Calculated properties

wurtzite AlN (P63mc), Sb on N's site, charge +3, spin 3/2, about C3v symmetry, nucleus: Al with 3 N at 1.82 to 1.83 Å and 1 Sb at 2.55 Å, 2.55 Å from the atom with the most spin, mean of 3 alike by HSE06 (remark: the ground state is unsure) => quadrupole coupling constant C_Q(²⁷Al) 22.4 MHz, electric field gradient asymmetry parameter 0.01, net unpaired spin inside the atomic Voronoi polyhedron 0.120 electrons, s-projected spin magnetization within the atom's PAW sphere -0.001 electrons, site-projected net spin of p character (PAW sphere) 0.022 electrons, d-orbital spin population in the atom's PAW sphere 0.018 electrons
corundum (aluminium oxide), Ta at an interstitial site (Taᵢ), charge +2, spin 1/2, about Ci symmetry, nucleus: Al with 6 O at 1.80 to 2.00 Å, 2.91 Å from the atom with the most spin, mean of 2 alike by DD-PBE0 on HSE06 geometries (remark: this charge is never the stable one; the sign means little, as η is near 1) => quadrupole coupling constant C_Q(²⁷Al) 3.26 MHz
cubic diamond (carbon), Al–Be defect pair (AlC–BeC), charge 0, spin 1/2, about Cs symmetry, nucleus: Al with 6 C at 1.87 to 2.22 Å and 1 Be at 1.94 Å, part of the defect, 1.97 Å from the atom with the most spin by DD-PBE0 on HSE06 geometries (remark: the sign means little, as η is near 1) => quadrupole coupling constant C_Q(²⁷Al) 9.95 MHz
ordered Hf₀.₅Zr₀.₅O₂ (Pc), Al–La defect pair (AlZr–LaHf), polar orthorhombic phase, Hf and Zr in alternate (001) planes, charge -1, spin 1/2, about C1 symmetry, nucleus: Al with 5 O at 1.84 to 1.99 Å, part of the defect, 1.88 Å from the atom with the most spin by PBEsol on HSE06 geometries (remark: this charge is never the stable one) => quadrupole coupling constant C_Q(²⁷Al) 3.70 MHz, net unpaired spin inside the atomic Voronoi polyhedron -0.003 electrons
hafnon (hafnium orthosilicate), Al–Al defect pair (AlSi–AlSi), charge -1, spin 1/2, about Cs symmetry, nucleus: Al with 4 O at 1.72 to 1.73 Å, part of the defect, 3.29 Å from the atom with the most spin by DD-PBE0 on HSE06 geometries (remark: this charge is never the stable one) => quadrupole coupling constant C_Q(²⁷Al) -9.74 MHz, net unpaired spin inside the atomic Voronoi polyhedron -0.001 electrons